Task: estimate the r2SCAN+rVV10 result for the reaction MoOF4 → MoOF3* + F* (with one of the surface's OH pulled off it and onto the Mo) on amorphous Al2O3 with 7.2 OH per nm² (1.11 nm² cell) (remark: one patch of a glass that a learned potential made; the slab has a lower form).
Answer: Bader net atomic charge of the reacting Al at the saddle point 2.60 e, Bader net atomic charge of the reacting O at the saddle point -1.28 e, Bader net atomic charge of the reacting Mo at the saddle point 2.97 e and Bader net atomic charge of the reacting F at the saddle point -0.80 e